Simulation summary

InSbTe2 [C2/m], at 1 GPa by r²SCAN -> a 18.55 angstrom, b-axis length 4.245 angstrom, c lattice constant 7.400 angstrom, volumetric mass density 5.612 g/cm^3, avg. NN distance r_NN 2.877 angstrom, min. Te–1NN distance 2.843 angstrom
Ga3AlP2SbAs [P1], at 2 GPa by PBEsol -> conduction-band effective mass 0.12 m0
K2Au [P6/mmm] by WC -> density of electronic states g(E) within roughly 0.2 eV on either side of the Fermi level 0.360 states/eV per atom, avg. Fermi velocity v_F 6.654 10⁵ m/s
Y3As2Bi [P-3m1], P3m1 order with 33% unlike pairs by LDA (remark: doubtful: it includes the strain energy of another functional's geometry) -> E_rel (reference: P-3m1 ordering, 33% unlike pairs) -0.025 meV/atom